Simulation summary

Task: estimate the RPBE result for TiNiCu2Al8 (P422).
Answer: DOS near EF (about ±0.4 eV) 0.439 states/eV per atom

Task: estimate the PBEsol result for Cu (Fm-3m).
Answer: unit-cell edge length a 3.576 Å, crystal density 9.233 g/cm3 and avg. NN distance rNN 2.528 Å
Experimentally, Cu (Fm-3m) has a = 3.6 Å and a density of 8.96 g/cm³ (cubic, 298 K).